Computed values

We ran CAM-B3LYP on Ca8BiPTe4Br2 (space group C222, orthorhombic) and found that its calculated energy gap is 4.00 eV.
We ran MS2 on Ga3NAs2 (space group I-4m2) and found that its calculated energy gap is 0.00 eV.
When AgAuGa2S8 (space group P-1, triclinic) is calculated with r2SCAN meta-GGA, the calculated energy gap is 0.00 eV.
When S (sulfur) (space group P21/c, monoclinic) (under biaxial strain of -2.4% in the (100) plane) is calculated with rev-vdW-DF2, the calculated energy gap is 2.06 eV. In experiments on unstrained S (Fddd), the band gap is 2.5 eV.
We ran B1WC on Sr3SnSe (space group Pm-3m, cubic) and found that its calculated energy gap is 0.58 eV.
We ran LAK on Li2AgF3 (space group P-3m1, trigonal) (remark: doubtful: the cell isn't fully relaxed) and found that its calculated energy gap is 2.72 eV.
We ran HSEsol on SnPtO4 (space group Cmmm, orthorhombic) and found that its calculated energy gap is 1.56 eV.
When Cu2MnHfS4 (space group I-42m, tetragonal) is calculated with LC-ωPBE, the calculated energy gap is 7.58 eV.
When MnCo2In3 (space group P4/mmm, tetragonal) is calculated with PBEsol+DMFT, the calculated energy gap is 0.00 eV.
When Pt5Zn3 (space group Pbam) (on the lattice of Pt5Al3) is calculated with r2SCAN+SOC, the calculated energy gap is 0.00 eV.
When K2CdSnCl6 (space group R3) is calculated with evGW0@r2SCAN, the calculated energy gap is 4.30 eV.
When Ta3Nb3In2 (space group I4mm) is calculated with HSE06 hybrid DFT, the calculated energy gap is 0.00 eV.